Be₃CdS₃Se [R3m, No. 160] / DFT-r2SCAN (remark: without LO-TO splitting) / top optical phonon: 624 cm⁻¹
La4C3 [I-43d] / DFT-r2SCAN (remark: without LO-TO splitting) / top optical phonon: 454 cm⁻¹
silicon-III, -1.2% uniaxial strain parallel to [111] / DFT-PBEsol (remark: without LO-TO splitting) / top optical phonon: 461 cm⁻¹ [measured: unstrained Si (diamond, Fd-3m): highest zone-centre phonon = 519.5 cm⁻¹ (Raman)]
PbZn3Te4 [P-43m] / DFT-PBEsol (remark: without LO-TO splitting) / top optical phonon: 163 cm⁻¹
Sn₂PtS₃Se₃ [Cm, No. 8], +2% biaxial strain parallel to (001), zero out-of-plane strain / r²SCAN+rVV10 (remark: without LO-TO splitting) / top optical phonon: 320 cm⁻¹
Ni2B [P63/mmc] / PET-OMat-S (machine-learned potential) (remark: without LO-TO splitting) / top optical phonon: 661 cm⁻¹
ordered AlAs₀.₆Sb₀.₄ [R3m, No. 160], with the lattice vectors of Ga₅As₃Sb₂ / DFT-PBEsol (remark: without LO-TO splitting) / top optical phonon: 376 cm⁻¹
Pb₄ZnS₅ [R3̄m, No. 166] / DFT-HSE06 (remark: without LO-TO splitting) / top optical phonon: 252 cm⁻¹
YAu₂As₂ [P3̄m1, No. 164] / PET-OMat-S (machine-learned potential) (remark: without LO-TO splitting) / top optical phonon: 174 cm⁻¹
CsHO [Cmc21], -3% biaxial strain in the (001) plane / r²SCAN+D3(BJ) (remark: without LO-TO splitting) / top optical phonon: 3592 cm⁻¹
SnCd₄S₂Te₃ [R3m, No. 160] / DFT-PBEsol (remark: without LO-TO splitting) / top optical phonon: 255 cm⁻¹
SrZnNBr [R-3m] / DFT (LDA) (remark: without LO-TO splitting) / top optical phonon: 482 cm⁻¹
ordered Al₀.₈₇₅In₀.₁₂₅ [Fm3̄m, No. 225] / PET-OMAD-S (machine-learned potential) (remark: without LO-TO splitting) / top optical phonon: 291 cm⁻¹
Ta₂WCu [Fm3̄m, No. 225] / DFT (LDA) (remark: without LO-TO splitting) / top optical phonon: 187 cm⁻¹
VRu₂Mg [Fm3̄m, No. 225], external pressure of 10 GPa / PET-MAD-S 1.6 (machine-learned potential) (remark: without LO-TO splitting) / top optical phonon: 370 cm⁻¹
In₄AsPSb₂ [Cm, No. 8] / DFT-r2SCAN (remark: without LO-TO splitting) / top optical phonon: 301 cm⁻¹
L11 PtCu [R3̄m, No. 166], (112̄0)-plane biaxial strain: +1.5% / PET-OMAD-S (machine-learned potential) (remark: without LO-TO splitting) / top optical phonon: 222 cm⁻¹
ordered InP₀.₄As₀.₆ [I4̄m2, No. 119] / DFT-r2SCAN (remark: without LO-TO splitting) / top optical phonon: 315 cm⁻¹
NaBrF₂ [P6₃/mmc, No. 194], -1.5% strain along the [0001] axis, no transverse cell relaxation / DFT-r2SCAN (remark: without LO-TO splitting) / top optical phonon: 528 cm⁻¹
AlB₄N₄P [R3m, No. 160], shear strain of +3.6% between the [112̄0] and [11̄00] directions / DFT-PBEsol (remark: without LO-TO splitting) / top optical phonon: 1110 cm⁻¹
TiNbRu₃Ag [Amm2, No. 38] / DFT-HSE06 (remark: without LO-TO splitting) / top optical phonon: 276 cm⁻¹
MgYAu₄ [F4̄3m, No. 216] / DFT-PBEsol (remark: without LO-TO splitting) / top optical phonon: 226 cm⁻¹
ScAl₃Ga₂N₆ [P3m1, No. 156] / DFT-PBEsol (remark: without LO-TO splitting) / top optical phonon: 804 cm⁻¹
Mg₂RuGa₃ [R3̄m, No. 166] / DFT-HSE06 (remark: without LO-TO splitting) / top optical phonon: 315 cm⁻¹
Co₃Ni [Pm3̄m, No. 221] / DFT-r2SCAN (remark: without LO-TO splitting) / top optical phonon: 261 cm⁻¹
ordered Mg₀.₅Zn₀.₅Se [R3̄m, No. 166] / SG4 (remark: without LO-TO splitting) / top optical phonon: 272 cm⁻¹
Ta₂PtAl₃ [P3m1, No. 156] / DFT-PBEsol (remark: without LO-TO splitting) / top optical phonon: 352 cm⁻¹
WPtRh [P4/nmm, No. 129] / HISS (remark: without LO-TO splitting) / top optical phonon: 263 cm⁻¹
CaMg₂Pd₃ [P4/mmm, No. 123], with the lattice vectors of CaMg₂Ag₃ / DFT-r2SCAN (remark: without LO-TO splitting) / top optical phonon: 233 cm⁻¹
MoCo₃ [I4/mmm, No. 139] / DFT-PBEsol (remark: without LO-TO splitting) / top optical phonon: 252 cm⁻¹
LiCaIrH₆ [F4̄3m, No. 216] / MACE-MPA-0 (machine-learned potential) (remark: without LO-TO splitting) / top optical phonon: 2082 cm⁻¹
Tl₂NaInF₆ [I4/m, No. 87] / DFT-PBEsol (remark: without LO-TO splitting) / top optical phonon: 484 cm⁻¹